compound & space group & method & remark & result & experiment \\
\hline
tetragonal KAuSe$_{2}$ & P4/mbm, no. 127 & r2SCAN meta-GGA & - & mass density 5.86 g/cm^3; cohesive energy of the solid 3.04 eV per atom & - \\
LuCo4P3 & P4/mmm & r2SCAN meta-GGA & - & computed E$_{g}$ 0.00 eV & - \\
demicheleite-(Br) (BiSBr) & Pnma, no. 62 & r²SCAN+D4 & - & mass density 6.40 g/cm^3; energy above the convex hull of competing phases -35 meV/atom & density = 6.83 g/cm³ (298 K, X-ray) \\
Pb2P2Se6 & P-31c & r²SCAN+rVV10 & the crystal is unstable & energy release (−ΔE) on reactive uptake of O$_{2}$ 5.94 eV per molecule & - \\
monoclinic MgBe(SO$_{4}$)$_{2}$ & C2, no. 5 & HSE06 hybrid DFT & - & computed E$_{g}$ 8.09 eV & - \\
TlAuBr2 & I4/mcm & HSE06 hybrid DFT & - & computed minimum direct energy gap 1.92 eV & - \\
Ce3InN & Pm-3m & r2SCAN meta-GGA & - & E$_{f}$ -1.00 eV per atom & - \\
trigonal Ac$_{7}$CoN$_{2}$ & P-3m1, no. 164 & r2SCAN meta-GGA & - & max. atomic moment 1.58 Bohr magnetons; magnetization 0.03 T; Fermi-level spin polarization magnitude 5 % & - \\